Simulation summary

Q: What does PBEsol give for the zirconium niobium nitride ZrNb2N3 in #139 (lattice parameters set to TiNb2N3 values)?
A: The electronic density of states near the Fermi level (within about 0.2 eV) is 0.400 states/eV per atom.

Task: estimate the SevenNet-0 (machine-learned potential) result for MgSiN2 (magnesium silicon nitride) in #160.
Answer: lowest q = 0 optical phonon frequency ν_opt (minus sign if imaginary) 203.6 cm-1

Q: What does PBEsol give for the scandium aluminum gallium nitride Sc2AlGa3N6 in #6?
A: The calculated density is 5.733 g/cm^3, the average nearest-neighbor distance is 2.108 angstrom, the length of lattice vector a is 5.252 angstrom, the b is 3.052 angstrom, the cell length c is 7.410 angstrom and the lattice parameter β (conventional cell) is 90.23 degrees.

Task: estimate the PBE result for CsCl-type MgPd (remark: without LO-TO splitting).
Answer: highest Γ-point phonon frequency 235 cm-1